Simulation summary

crystal; method; result
gaseous WI2; ωB97M-V//PBE0-D3(BJ); energy of the broken-symmetry triplet relative to the quintet 52.3 kJ/mol
gaseous VCl; PBE0-D3(BJ); energy of the broken-symmetry triplet relative to the quintet 78.4 kJ/mol
gaseous MoF2; r2SCAN-D4//PBE0-D3(BJ); energy of the broken-symmetry triplet relative to the quintet 68.7 kJ/mol
gaseous ReI3; ωB97M-V//PBE0-D3(BJ); "energy of the broken-symmetry triplet relative to the quintet 53.0 kJ/mol; energy of the broken-symmetry singlet relative to the quintet 83.6 kJ/mol"